DFT results

Q: What does HISS + transition-state theory with a kT/h prefactor give for a regular O atom near the interface of amorphous HfO2 on amorphous InGaZnO4 (2.0 Å into the amorphous InGaZnO4 from interface 2, total charge +1, reaction: O-H → H on another O, sought towards the channel's middle) (remark: one path at one site in one model; may include a change elsewhere in the stack; more than one step, with one saddle converged; not checked against measurements)?
A: The log10 of the ZPE-corrected forward rate constant in s⁻¹ at 125 °C is 0.5, the log10 of the ZPE-corrected forward rate constant in s⁻¹ at 400 °C is 5.8, the log10 k_r (s⁻¹, ZPE-corrected, T = 125 °C) is -6.7 and the log10 k_r (s⁻¹, ZPE-corrected, T = 400 °C) is 1.5.